Formula	Space group	System	Functional	Result
Ga3AlN4	P-43m	+0.5% uniaxial strain along [111]	PBEsol	wavenumber of the lowest-lying optical phonon at the Brillouin zone centre (negative if imaginary) 188.8 cm-1; mean clamped-ion dielectric constant 5.529; orientationally averaged refractive index in the long-wavelength limit 2.351; birefringence (n_e − n_o) 0.008
C	-	sheet, -1% uniaxial strain in its plane, at right angles to a shortest lattice vector	PBEsol	wavenumber of the lowest-lying optical phonon at the Brillouin zone centre (negative if imaginary) 873.3 cm-1
ceria (CeO₂)	#225	-	r2SCAN	wavenumber of the lowest-lying optical phonon at the Brillouin zone centre (negative if imaginary) 270.9 cm-1
NbNiSi	F-43m	at 1.5 GPa	PET-OMAD-S (machine-learned potential)	wavenumber of the lowest-lying optical phonon at the Brillouin zone centre (negative if imaginary) 260.8 cm-1
NbMo₃	#221	-	TPSS	wavenumber of the lowest-lying optical phonon at the Brillouin zone centre (negative if imaginary) 130.7 cm-1
InGaPAs	#156	-1.2% biaxial strain in the (0001) plane	PET-OMAD-S (machine-learned potential)	wavenumber of the lowest-lying optical phonon at the Brillouin zone centre (negative if imaginary) 48.00 cm-1
Cd2InC	Cmcm	-	MACE-MPA-0 (machine-learned potential)	wavenumber of the lowest-lying optical phonon at the Brillouin zone centre (negative if imaginary) -25.97 cm-1
ordered Sn₀.₀₆₂₅Ge₀.₅₆₂₅Si₀.₃₇₅	#156	-	PET-MAD-S 1.6 (machine-learned potential)	wavenumber of the lowest-lying optical phonon at the Brillouin zone centre (negative if imaginary) 31.63 cm-1